* rutile titanium(IV) oxide (#136), F_O–F_O, charge +1, spin 1/2, about C1 symmetry, nucleus: Ti with 6 O at 1.86 to 2.03 Å, 2.87 Å from the atom with the most spin: HSE06 (remark: hardly checked against measurements for such a metal; this charge is never the stable one; much of the isotropic part may be the PAW potential's error; the orbital term is left out, and may be large) ⁴⁷Ti isotropic hyperfine coupling constant 1.50 MHz